* ScNiSn (Pnma), r2SCAN structure, axes b < a < c: HSE06 + Boltzmann transport with a constant mean free path (remark: the same calculation in r2SCAN missed its lab check; so anisotropic that a polycrystal's value can lie far from the mean) ordinary weak-field Hall coefficient at 295 K (negative if electron-like) (field along a) 5.75 ×10⁻¹⁰ m³/C, ordinary weak-field Hall coefficient at 295 K (negative if electron-like) (field along b) 1.71 ×10⁻¹⁰ m³/C, ordinary weak-field Hall coefficient at 295 K (negative if electron-like) (field along c) 3.47 ×10⁻¹⁰ m³/C, ordinary weak-field Hall coefficient at 295 K (negative if electron-like) (averaged over directions) 3.64 ×10⁻¹⁰ m³/C
* gaseous IrCp, name: (cyclopentadienyl)iridium: ωB97M-V//ωB97X-D3(BJ) ground-state spin multiplicity 3
* reaction (EtCp)* → cyclo[C(CHCH3)CHCHCHCH]* + H* on Al-terminated RuAl(100): rev-vdW-DF2 (remark: this method missed its lab check) activation barrier from the adsorbed reactant 1.01 eV
* Co + Ir system (two neutral atoms in free space), lowest potential curve found, separated-atom asymptote set to zero: scalar-relativistic PBE0 (remark: not checked against measurements; lacks spin-orbit coupling, which matters here) interaction energy (1.6 Å apart) 4.474 eV, interaction energy (1.8 Å apart) -0.417 eV, interaction energy (2 Å apart) -1.828 eV
* fluorinated monoclinic HfO2(-111), with 18.3 F per nm², ligand transfer F* + HCOOH → HCOO* + HF, which hands HCOO to a top Hf atom (originally bonded to 5 F and 3 O), 1.31 nm² cell: RPBE//r²SCAN+rVV10 (remark: r2SCAN+rVV10 missed its lab check on barriers; the saddle may be that of another motion; the starting site has a lower form; the surface is metastable, as it has a lower form) activation barrier (from the adsorbed state) 1.63 eV, transition-state energy (relative to the separated reactants) 1.43 eV, reverse barrier (from the adsorbed products) 0.05 eV
* reaction Si2Cl6* → 2 SiCl3* on Si-terminated C54-TiSi2(111): harmonic transition-state theory on optB88-vdW//rev-vdW-DF2 (remark: the same calculation in rev-vdW-DF2 missed its lab check on barriers; only an estimate, as no saddle converged) log10 of the forward rate constant in s⁻¹ (200 °C) 4.5, log10 of the forward rate constant in s⁻¹ (300 °C) 6.1, log10 of the forward rate constant in s⁻¹ (400 °C) 7.2, log10 of the backward rate constant in s⁻¹ (300 °C, per site at unit coverages) -4.2, log10 of the reaction probability per collision from the gas (300 °C) -5.7
* amorphous In-Ga-Zn oxide (In:Ga:Zn = 2:2:1), Ga atom (bonded to 4 O; 4.00 Å from the defect) at interstitial H (charge +1; as a hydroxyl; nearest metals Ga at 2.3 Å, Ga at 2.5 Å, Zn at 2.6 Å, In at 2.7 Å and Zn at 3.2 Å): HSE06 on r²SCAN geometries (remark: such values missed their lab check; a learned potential made the glass) quadrupole coupling C_Q of ⁷¹Ga -11.4 MHz
* low-density a-InGaZnO4 (ρ = 5.53 g/cm³), Zn atom (neighbours O at 1.97, 1.99 and 2.02 Å; H at 1.63 Å; nearest metal Zn at 2.77 Å; 1.63 Å from the defect) at interstitial H (charge -1; as H on metal; nearest metals Zn at 1.6 Å, Zn at 1.7 Å, In at 2.3 Å, Ga at 3.3 Å and Zn at 3.5 Å): HSE06 ΔSCF on r²SCAN geometries (remark: not checked against measurements; a learned potential made the glass; usually not the lowest form at this charge; without the cell's charged background, about 0.2 eV higher per unit of positive charge) core-level Zn 2p binding-energy shift (relative to its element's mean in the defect-free film) 0.07 eV